Simulation summary

## Ag3 Sb1 (No. 225)
G₀W₀@r²SCAN results
hot-electron lifetime at 2 eV (G0W0): 10.7 fs
electron inelastic mean free path λ at 2 eV in the G0W0 approximation: 8.3 nm
electron inelastic mean free path λ at 5 eV in the G0W0 approximation: 2.7 nm
G0W0 quasiparticle lifetime of holes 2 eV below the Fermi level: 9.6 fs
inelastic scattering length of holes at 2 eV in the G0W0 approximation: 8.5 nm

## Mo1 Sc2 (No. 129)
G₀W₀@r²SCAN results
hot-electron lifetime at 2 eV (G0W0): 3.6 fs
electron inelastic mean free path λ at 2 eV in the G0W0 approximation: 0.8 nm
electron inelastic mean free path λ at 5 eV in the G0W0 approximation: 0.3 nm
G0W0 quasiparticle lifetime of holes 2 eV below the Fermi level: 3.1 fs
inelastic scattering length of holes at 2 eV in the G0W0 approximation: 0.8 nm

## Ti2B3 (Cmcm)
G₀W₀@r²SCAN results
hot-electron lifetime at 2 eV (G0W0): 10.54 fs
electron inelastic mean free path λ at 2 eV in the G0W0 approximation: 4.2 nm
electron inelastic mean free path λ at 5 eV in the G0W0 approximation: 0.5 nm
G0W0 quasiparticle lifetime of holes 2 eV below the Fermi level: 8.7 fs
inelastic scattering length of holes at 2 eV in the G0W0 approximation: 2.8 nm

## In1 Pt2 Y1 (No. 194)
G₀W₀@r²SCAN results
hot-electron lifetime at 2 eV (G0W0): 7.4 fs
electron inelastic mean free path λ at 2 eV in the G0W0 approximation: 3.5 nm
electron inelastic mean free path λ at 5 eV in the G0W0 approximation: 1.0 nm
G0W0 quasiparticle lifetime of holes 2 eV below the Fermi level: 8.6 fs
inelastic scattering length of holes at 2 eV in the G0W0 approximation: 1.8 nm

## Mg1 Pd2 (No. 62)
G₀W₀@r²SCAN results
hot-electron lifetime at 2 eV (G0W0): 9.6 fs
electron inelastic mean free path λ at 2 eV in the G0W0 approximation: 8.7 nm
electron inelastic mean free path λ at 5 eV in the G0W0 approximation: 1.71 nm
G0W0 quasiparticle lifetime of holes 2 eV below the Fermi level: 4.7 fs
inelastic scattering length of holes at 2 eV in the G0W0 approximation: 0.8 nm

## Al2 Mg5 Sr1 (No. 71)
G₀W₀@r²SCAN results
hot-electron lifetime at 2 eV (G0W0): 7.3 fs
electron inelastic mean free path λ at 2 eV in the G0W0 approximation: 4.3 nm
electron inelastic mean free path λ at 5 eV in the G0W0 approximation: 1.0 nm
G0W0 quasiparticle lifetime of holes 2 eV below the Fermi level: 4.0 fs
inelastic scattering length of holes at 2 eV in the G0W0 approximation: 3.0 nm

## MnP-type nickel monosilicide (No. 62)
G₀W₀@r²SCAN results
hot-electron lifetime at 2 eV (G0W0): 9.7 fs
electron inelastic mean free path λ at 2 eV in the G0W0 approximation: 7.1 nm
electron inelastic mean free path λ at 5 eV in the G0W0 approximation: 2.2 nm
G0W0 quasiparticle lifetime of holes 2 eV below the Fermi level: 11.7 fs
inelastic scattering length of holes at 2 eV in the G0W0 approximation: 1.8 nm

## Al3 Zn1 (No. 221)
G₀W₀@r²SCAN results
hot-electron lifetime at 2 eV (G0W0): 11.3 fs
electron inelastic mean free path λ at 2 eV in the G0W0 approximation: 19.0 nm
electron inelastic mean free path λ at 5 eV in the G0W0 approximation: 4.2 nm
G0W0 quasiparticle lifetime of holes 2 eV below the Fermi level: 9.3 fs
inelastic scattering length of holes at 2 eV in the G0W0 approximation: 12.6 nm

## Ta1 Zn3 (No. 221)
G₀W₀@r²SCAN results
hot-electron lifetime at 2 eV (G0W0): 11.8 fs
electron inelastic mean free path λ at 2 eV in the G0W0 approximation: 5.8 nm
electron inelastic mean free path λ at 5 eV in the G0W0 approximation: 1.5 nm
G0W0 quasiparticle lifetime of holes 2 eV below the Fermi level: 4.4 fs
inelastic scattering length of holes at 2 eV in the G0W0 approximation: 3.2 nm

## Pd4 Sn1 (No. 87)
G₀W₀@r²SCAN results
hot-electron lifetime at 2 eV (G0W0): 8.9 fs
electron inelastic mean free path λ at 2 eV in the G0W0 approximation: 9.3 nm
electron inelastic mean free path λ at 5 eV in the G0W0 approximation: 2.21 nm
G0W0 quasiparticle lifetime of holes 2 eV below the Fermi level: 3.2 fs
inelastic scattering length of holes at 2 eV in the G0W0 approximation: 0.7 nm

## Ge2 Ta1 Ti2 (No. 127)
G₀W₀@r²SCAN results
hot-electron lifetime at 2 eV (G0W0): 7.9 fs
electron inelastic mean free path λ at 2 eV in the G0W0 approximation: 1.8 nm
electron inelastic mean free path λ at 5 eV in the G0W0 approximation: 0.4 nm
G0W0 quasiparticle lifetime of holes 2 eV below the Fermi level: 6.1 fs
inelastic scattering length of holes at 2 eV in the G0W0 approximation: 1.8 nm

## Pd3 Sr1 Zn2 (No. 191)
G₀W₀@r²SCAN results
hot-electron lifetime at 2 eV (G0W0): 8.5 fs
electron inelastic mean free path λ at 2 eV in the G0W0 approximation: 6.1 nm
electron inelastic mean free path λ at 5 eV in the G0W0 approximation: 1.4 nm
G0W0 quasiparticle lifetime of holes 2 eV below the Fermi level: 16.1 fs
inelastic scattering length of holes at 2 eV in the G0W0 approximation: 3.4 nm